{"formula": "In4GaAlN6", "sg": "Cm, no. 8", "case": "+2% uniaxial deformation along [001], cell otherwise fixed", "xc": "DFT (PBE)", "remark": "doubtful: it includes the strain energy of another functional's geometry", "energy relative to the unstrained cell [meV/atom]": -4.701}